Simulation summary

formula	symmetry	functional	electronic density of states near the Fermi level (within about 0.4 eV) [states/eV per atom]
Zr2WMoS8	Pm, no. 6	vdW-DF	0.566